Calculated properties

Ta2O5 (Pmmn), -0.5% biaxial strain in the (100) plane / PBEsol / electron effective mass: 0.40 m_e
LaYBr3Cl3 (P-6), +1.5% biaxial strain in the (0001) plane / PBE (remark: doubtful) / electron effective mass: 3.16 m_e
Pb4SSeTe2 (C2/m), +0.75% uniaxial strain along [100] / rev-vdW-DF2 (remark: doubtful) / electron effective mass: 0.13 m_e
Ge2SiN4 (R3m), +1.5% biaxial strain in the (0001) plane, other dimensions held / PBE+D3 / electron effective mass: 0.38 m_e
CuGaSiO4 (I212121), at 3 GPa / PBEsol / electron effective mass: 0.54 m_e
Mg3SeTe2 (Imm2) / r2SCAN / electron effective mass: 0.21 m_e
SrGeO3 (R32) / PBE / electron effective mass: 0.35 m_e
SnZnS2 (R3m) / GLLB-SC / electron effective mass: 0.53 m_e
CuGaCl4 (Cmmm), at 8 GPa / PBEsol+D3 / electron effective mass: 0.32 m_e
WSe3 (P4/ncc) / r2SCAN+D3(BJ) / electron effective mass: 0.37 m_e
ScSi2NbO8 (I-4m2), +2.4% biaxial strain in the (001) plane / RPBE / electron effective mass: 2.29 m_e
3C-SiC (F-43m), +1% uniaxial strain along [110] / PW91 / electron effective mass: 0.30 m_e [experimental value: unstrained SiC (zincblende, F-43m): electron mass 0.31 m_e]
BeMg3Hg3S7 (R3m) / PBEsol+D3(BJ) / electron effective mass: 0.14 m_e
GaSc2BN4 (Pm), on the lattice of GaAl2BN4 / PBE / electron effective mass: 0.61 m_e
In3GaSe4 (P3m1), -2% biaxial strain in the (0001) plane / PBE+D3(BJ) / electron effective mass: 0.10 m_e
PbSrTi2O6 (Amm2) / revPBE (remark: doubtful) / electron effective mass: 1.00 m_e
PbO, sheet / PBE / electron effective mass: 0.41 m_e
GaTaO4 (Cmc21), +2% biaxial strain in the (010) plane, other dimensions held / PBE / electron effective mass: 0.66 m_e
K2S (Pnma), on the lattice of Rb2S / PBEsol / electron effective mass: 0.32 m_e
ZrSiC2 (P3m1), +0.8% biaxial strain in the (0001) plane / LDA / electron effective mass: 0.71 m_e
SnSi6C7 (R3m), +1% biaxial strain in the (11-20) plane / PBE / electron effective mass: 0.43 m_e
AlB3N4 (Imm2), at 3 GPa / PBE+D3 (remark: doubtful) / electron effective mass: 0.80 m_e
AlInPAs (R3m) / PBE / electron effective mass: 0.08 m_e
HfSiC2 (P3m1), -1.5% biaxial strain in the (11-20) plane / LDA / electron effective mass: 0.51 m_e